1. Ca3Pd2As4 (space group C2/m, monoclinic), (001)-oriented surface, film thickness 16.1 Å: GGA-PBEsol work function 4.17 eV
2. TiMnRuSn (space group F-43m, cubic), (110)-oriented surface, film thickness 4.3 Å: PBEsol+SOC (remark: doubtful) work function 4.18 eV
3. Mg4AgGa5 (space group P4/mmm), (110) surface, 8.5 Å film: HSE work function 3.94 eV
4. SrAgBi (space group P4/nmm, tetragonal), (001)-oriented surface, film thickness 22.5 Å: HSE03 work function 2.53 eV
5. PtAg3 (space group C2/m, monoclinic), (010)-oriented surface, film thickness 7.1 Å: GGA-PBEsol work function 4.55 eV
6. YbPdZn (space group Pnma, orthorhombic), (001)-oriented surface, film thickness 7.8 Å: N12 work function 2.41 eV
7. TaMoSi (space group Ima2, orthorhombic), (010)-oriented surface, film thickness 12.0 Å: r²SCAN work function 3.86 eV
8. Pd2Au4In3 (space group C2/c, monoclinic), (001)-oriented surface, film thickness 10.2 Å: MS-B86bl work function 4.53 eV
9. InAu2Sb (space group R-3m, rhombohedral), (11-20)-oriented surface, film thickness 4.2 Å: GGA-PBEsol work function 4.21 eV
10. YRh3P (space group I4mm, tetragonal), (100)-oriented surface, film thickness 7.9 Å: GGA-PBEsol work function 4.20 eV
11. ZrAsS (space group Immm, orthorhombic), (100)-oriented surface, film thickness 5.4 Å: r2SCAN+SOC work function 3.54 eV
12. ScZr2Co (space group Pnma, orthorhombic), (100)-oriented surface, film thickness 15.4 Å: GGA-PBEsol work function 3.62 eV
13. CaLa2P (space group R-3m), (11-20) surface, 6.0 Å film: r²SCAN work function 2.68 eV
14. Si3CSn2 (space group Cm, monoclinic), (010)-oriented surface, film thickness 5.8 Å: GGA-PBEsol work function 4.80 eV
15. Y2Ge5 (space group Pmmn, orthorhombic), (100)-oriented surface, film thickness 5.8 Å: HSE work function 3.87 eV
16. YCuSi (space group P-6m2, hexagonal), (11-20)-oriented surface, film thickness 12.2 Å: r2SCAN+SOC work function 3.99 eV
17. V2TaNb2C5 (space group C2/m, monoclinic), (110)-oriented surface, film thickness 11.6 Å: SG4 work function 4.10 eV
18. Y4ScAu5 (space group P4/mmm), (110) surface, 4.9 Å film: HISS work function 3.52 eV
19. L10 CoNi, (110)-oriented surface, film thickness 5.1 Å: PBEsol+SOC work function 4.91 eV
20. TaAuAg, (110) slab, ca. 8 Å thick, outermost silver exchanged for magnesium: r²SCAN work function 4.33 eV
21. Ti6GeSi2 (space group P-62m, hexagonal), (10-10)-oriented surface, film thickness 11.9 Å: SG4 work function 3.89 eV
22. EuRh2Ge2 (space group I4/mmm, tetragonal), (100)-oriented surface, film thickness 4.1 Å: GGA-PBEsol work function 4.17 eV
23. YNbSi (space group P4/nmm, tetragonal), (100)-oriented surface, film thickness 13.9 Å: DFT-LDA work function 3.25 eV
24. Sr2CaAg3 (space group P-3m1, trigonal), (11-20)-oriented surface, film thickness 8.0 Å: r²SCAN work function 2.64 eV
25. Sc4RhPd3 (space group P4/mmm, tetragonal), (110)-oriented surface, film thickness 6.8 Å: DFT-LDA work function 3.53 eV
26. Sc5Co4Cu (space group P4/mmm, tetragonal), (101)-oriented surface, film thickness 12.0 Å: r2SCAN+rVV10 work function 3.61 eV
27. V4Ni2P3 (space group Amm2), (010) surface, 15.7 Å film: GGA-PBEsol work function 4.21 eV
28. Mg2AuAg (space group Fm-3m), (110) surface, 18.5 Å film: DFT-LDA work function 4.33 eV
29. La3IrNi2Zn3 (space group P-62m, hexagonal), (10-10)-oriented surface, film thickness 18.5 Å: vdW-DF-cx work function 2.03 eV
30. Sc4Cu2ZnAl (space group R-3m, rhombohedral), (11-20)-oriented surface, film thickness 4.6 Å: r2SCAN+rVV10 work function 3.74 eV
31. AuNi3Sn3 (space group Cm), (010) surface, 4.0 Å film: GGA-PBEsol work function 4.59 eV
32. La2Pd2SiAs (space group P-6m2, hexagonal), (11-20)-oriented surface, film thickness 8.6 Å: r2SCAN+SOC work function 3.75 eV